{"formula": "the reaction Mo((CH3)3CN)2(N(CH3)2)(NH3)* → Mo((CH3)3CN)2(NH3)* + N(CH3)2* on Mo/N-terminated β-Mo2N(001)", "xc": "RPBE//rev-vdW-DF2", "remark": "this method puts whole depositions too far uphill; the program warned about an electronic state", "reaction energy (each species adsorbed separately) [eV]": -0.48}
{"formula": "HfSiO4 (amorphous)", "case": "reaction Si-O + H2 → Si-H + H-O of one molecule with one Si-O bond, attack on Si with 4 O ligands, at one bond of length 1.59 Å selected for a low TS, leaving O attached to 1 Si and 1 Hf at 103° relative to the bond", "xc": "r2SCAN+rVV10", "remark": "this method missed its lab check on reaction energies; a learned potential made the glass; other bonds change too; the search is unsure in glasses with a metal; the attacked bond doesn't fully break", "reaction energy (from the free gas and the empty glass, negative if favourable) [eV]": 0.52}
{"formula": "reaction Ru(dmbd)* → Ru* + dmbd* on Al-terminated RuAl(100)", "case": "dmbd: 2,3-dimethylbutadiene", "xc": "rev-vdW-DF2", "remark": "this method puts whole depositions too far uphill", "reaction energy (each species adsorbed separately) [eV]": 0.71}
{"formula": "reaction CCHCH2CCCH2CH2CO* + O* → CCHCHCCCH2CH2CO* + OH* on the Ir(211) surface", "xc": "r2SCAN+rVV10//rev-vdW-DF2", "remark": "not checked against measurements", "reaction energy (each species adsorbed separately) [eV]": -0.26}
{"formula": "otherwise unpassivated Si(001)-(2×1) with Ge in the topmost layer", "case": "reaction BH* → B* + H* (decomposition of an adsorbed fragment; the group's H moves to a surface Ge atom that is three or more bonds from its site) bridging neighbouring atoms of two dimers in one row (Ge and Ge), 2.36 nm² surface cell", "xc": "RPBE//r2SCAN+rVV10", "remark": "not checked against measurements; a state with two lone dangling bonds may have a lower, spin-polarized form; its electronic state is in doubt; the reference surface relaxed to a lower form; the surface rearranged as it relaxed", "reaction energy [eV]": 1.47}
{"formula": "OH-terminated amorphous InGaZnO4 (6.9 OH nm⁻²)", "case": "reaction O-H* + Ru(tmm)(CO)3 → O-Ru(CO)3(tmm·H)* (Ru(tmm)(CO)3 = tricarbonyl(trimethylenemethane)ruthenium) at a full inhibitor layer of (dimethylamino)trimethylsilane (bound by SiMe3(NMe2) + H* → SiC3H9* + C2H7N; 3.4 per nm²), less one molecule per cell,, 1.16 nm² supercell", "xc": "rev-vdW-DF2//r2SCAN+rVV10", "remark": "not checked against measurements; one patch of a glass that a learned potential made; the slab has a lower form", "reaction energy (from the separated reactants to the adsorbed products) [eV]": 1.48}
{"formula": "Al(CH3)2Cl* → Al(CH3)Cl* + CH3* on Mo(111)", "xc": "rev-vdW-DF2", "remark": "this method puts whole depositions too far uphill", "reaction energy (each species adsorbed separately) [eV]": 0.07}
{"formula": "elementary step CH3CH(CH2)NC* + * → CH3C(CH2)NC* + H* on Ni(111)", "xc": "r2SCAN+rVV10//rev-vdW-DF2", "remark": "not checked against measurements", "reaction energy (each species adsorbed separately) [eV]": -0.43}
{"formula": "reaction Ru(CH2CHCH2)2(cod)* + O* → Ru(CH2CHCH2)(CH2CCH2)(cod)* + OH* on Ru(0001)", "case": "cod: 1,5-cyclooctadiene", "xc": "rev-vdW-DF2", "remark": "this method puts whole depositions too far uphill; a bond is so stretched that an adsorbate may be little more than its pieces", "reaction energy (each species adsorbed separately) [eV]": -1.39}
{"formula": "reaction Rh(EtCp)(cod)* + H* → Rh(cod)* + EtCpH* on Rh(211)", "case": "EtCpH: 1-ethylcyclopentadiene, cod: 1,5-cyclooctadiene", "xc": "r2SCAN+rVV10//rev-vdW-DF2", "remark": "this method puts whole depositions too far uphill; the slab's lower magnetic state isn't used", "reaction energy (each species adsorbed separately) [eV]": -1.35}
{"formula": "reaction Al(CH3CH(CH2)CH3)(CH3CH(CH3)O)* → Al(CH3CH(CH2)CH3)* + CH3CH(CH3)O* on Al-terminated Al3Ti(110)", "xc": "RPBE//rev-vdW-DF2", "remark": "this method puts whole depositions too far uphill", "reaction energy (each species adsorbed separately) [eV]": 0.24}
{"formula": "OH-terminated amorphous SiO2 (4.1 OH nm⁻²)", "case": "reaction [C2H3O2]* + Mo(C6H6)2 → [C2H3O2]Mo(C6H6)* + C6H6 at a full inhibitor layer of acetic acid (bound by AcOH + OH* → C2H3O2* + H2O; 3.4 per nm²), less one molecule per cell,, 1.45 nm² supercell", "xc": "r2SCAN+rVV10", "remark": "not checked against measurements; a structure isn't fully relaxed; one patch of a glass that a learned potential made; the slab has a lower form", "reaction energy (from the separated reactants to the separated products) [eV]": 1.28}
{"formula": "OH-terminated amorphous Al2O3 (7.2 OH nm⁻²)", "case": "reaction O-H* + BuCHCH2 → O-(BuCHCH2·H)* (BuCHCH2 = 1-hexene), 1.11 nm² supercell", "xc": "rev-vdW-DF2//r2SCAN+rVV10", "remark": "not checked against measurements; one patch of a glass that a learned potential made; the slab has a lower form", "reaction energy (from the separated reactants to the adsorbed products) [eV]": -0.89}
{"formula": "decomposition of surface-bound Al(C2H5)(CH3) to surface-bound Al(C2H5) and CH3 on aluminum-terminated Al3Ta(110)", "xc": "rev-vdW-DF2", "remark": "this method puts whole depositions too far uphill", "reaction energy (each species adsorbed separately) [eV]": 0.28}
{"formula": "amorphous HfO2 with 6.7 OH per nm²", "case": "reaction [C6H5S]* + Hf(NMe2)4 → NMe2* + [C6H5S]Hf(NMe2)3 (Hf(NMe2)4 = tetrakis(dimethylamido)hafnium) at a full inhibitor layer of benzenethiol (bound by PhSH + OH* → C6H5S* + H2O; 4.2 per nm²), 1.19 nm² cell", "xc": "HSE06-D3(BJ)//r2SCAN+rVV10", "remark": "not checked against measurements; one patch of a glass that a learned potential made", "reaction energy (from the separated reactants to the adsorbed products) [eV]": -0.66, "reaction energy (from the separated reactants to the separated products) [eV]": 0.22}
{"formula": "formation of Rh(CH2CHCH2)* and CH3CHCH2* from Rh(CH2CHCH2)2* and H* on the Si-terminated (011) facet of MnP-type RhSi (b < a < c setting)", "xc": "r2SCAN+rVV10//rev-vdW-DF2", "remark": "this method puts whole depositions too far uphill", "reaction energy (each species adsorbed separately) [eV]": -0.41}
{"formula": "splitting of chemisorbed SiH2Br2 into adsorbed SiHBr2 and a hydrogen adatom on Si-terminated TaSi2(10-12)", "xc": "optB88-vdW//rev-vdW-DF2", "remark": "not checked against measurements", "reaction energy (each species adsorbed separately) [eV]": -0.45}
{"formula": "H-containing amorphous SiBCN (8 at.% H, simulated as Si28B24N54C8H10)", "case": "reaction B-N + H2O → B-OH + H-N of one molecule with one B-N bond, lowest located in a site search for this bond type", "xc": "r2SCAN+rVV10", "remark": "this method missed its lab check on reaction energies; the glass is a bond-switching model; this glass's gap and easiest reactions may be those of defects", "reaction energy (from the free gas and the empty glass, negative if favourable) [eV]": -2.35}
{"formula": "reaction Ta((CH3)3CNH)(NH2)* → Ta((CH3)3CNH)(NH)* + H* on N-terminated ε-TaN(10-11)", "xc": "rev-vdW-DF2", "remark": "this method puts whole depositions too far uphill", "reaction energy (each species adsorbed separately) [eV]": -0.91}
{"formula": "decomposition of surface-bound SiCl3CH2CHCH2 to surface-bound CH2CHCH2 and SiCl3 on silicon-terminated CoSi2(111)", "xc": "optB88-vdW//rev-vdW-DF2", "remark": "not checked against measurements", "reaction energy (each species adsorbed separately) [eV]": -0.61}
{"formula": "LaF3(0001)", "case": "ligand transfer F* + Sn(acac)2 → acac* + SnF(acac), which hands acac to a top La atom (originally bonded to 9 F), 1.33 nm² cell", "xc": "HSE06-D3(BJ)//r2SCAN+rVV10", "remark": "not checked against measurements; the ligand ends on another atom", "reaction energy (from the separated reactants to the separated products) [eV]": -0.38, "desorption energy of the gaseous product [eV]": 0.94}
{"formula": "Cl–H bond cleavage (HCl* → Cl* + H*) on the O-covered (14.5 atoms/nm²) Si termination of tetragonal MoSi2(112)", "case": "surface cell area 1.24 nm²", "xc": "optB88-vdW//rev-vdW-DF2", "remark": "not checked against measurements; the surface itself rearranges; the layer rearranges into a higher form than its reference, and a lower one may exist; the layer has a lower arrangement that the search missed; may include a further rebuilding of the surface", "reaction energy (each species adsorbed separately) [eV]": -1.56}
{"formula": "pristine TiN(100)", "case": "reaction RuO4 → RuO4* (between the inhibitors) at a full inhibitor layer of benzotriazole (bound by benzotriazole → C6H4N3* + ½ H2; 5.0 per nm²), less one molecule per cell,, 1.78 nm² supercell", "xc": "rev-vdW-DF2//r2SCAN+rVV10", "remark": "not checked against measurements", "reaction energy (from the separated reactants to the adsorbed products) [eV]": -4.56}
{"formula": "bare (110) face of tungsten", "case": "reaction Hf(NMe2)4 → C8H23HfN4* + H* (by C-H scission; Hf(NMe2)4 = tetrakis(dimethylamido)hafnium), 1.13 nm² supercell", "xc": "optB88-vdW//r2SCAN+rVV10", "remark": "not checked against measurements", "reaction energy (from the separated reactants to the adsorbed products) [eV]": -3.96}